First-principles data

## Hg3Cd3Se2Te4 [#1], Au_Hg center (site 1 of 3), 1 in 6
GGA-PBEsol results
substitution energy E_sub: 0.61 eV

## rock-salt lead telluride [#225], Bi_Pb center, 1 in 16
SevenNet-l3i5 (machine-learned potential) results
substitution energy E_sub: 0.49 eV

## GeSb2Se4 [#160], Br_Se center (next to 3 Ge), 1 in 16
LDA results
substitution energy E_sub: -0.42 eV

## potassium tetrafluorogallate [#119], Zn_Ga center, 1 in 5
LDA results
substitution energy E_sub: 4.10 eV

## Ti2HfCN2 [Imm2], Pb substituting for Ti (site 2 of 2), 1 in 10
revPBE results
remark: doubtful: it includes the strain energy of another functional's geometry
substitution energy E_sub: 7.84 eV

## MoHf2SiC4 [#156], B_C center (next to 1 Hf and 3 Mo), 1 in 16
GGA-PBE results
remark: doubtful: it includes the strain energy of another functional's geometry
substitution energy E_sub: 0.65 eV

## tausonite (strontium titanate), Bi_Ti center, 1 in 8
GGA-PBE results
substitution energy E_sub: 8.78 eV

## Hg3Zn3Se3Te2S [P31m], B-on-Zn substitution, 1 of 9 replaced
GGA-PBE results
remark: doubtful
substitution energy E_sub: 2.93 eV

## ordered Ge1.5Si1.5N4 [#146], In_Si center, 1 in 6
GGA-PBEsol results
remark: doubtful
substitution energy E_sub: 4.23 eV

## tin lead silicide Sn2PbSi [#11], As_Pb center, 1 in 8
PET-MAD-S 1.6 (machine-learned potential) results
substitution energy E_sub: -0.23 eV

## α-ThSi2-type lanthanum disilicide, Sr_La center, 1 in 10
PET-MAD-S 1.6 (machine-learned potential) results
substitution energy E_sub: 0.78 eV

## Hf3CN2 [P2/m], S substituting for N (site 2 of 3), 1 in 8
LDA results
remark: doubtful: it includes the strain energy of another functional's geometry
substitution energy E_sub: 3.16 eV

## Ga2Al3P5 [Cm], Sn substituting for Ga, 1 in 6
GGA-PBEsol results
substitution energy E_sub: 1.63 eV

## body-centered cubic niobium, Hf_Nb center, 1 in 32
PET-MAD-S 1.6 (machine-learned potential) results
substitution energy E_sub: 0.09 eV

## InAlAsBi [R3m], Se substituting for As, 1 in 7
PET-OMat-S (machine-learned potential) results
substitution energy E_sub: -0.42 eV

## Ge3Sc2Se3Te3 [P-1], As substituting for Se (6-fold site), 1 in 9
GGA-PBE results
remark: doubtful: it includes the strain energy of another functional's geometry
substitution energy E_sub: 0.72 eV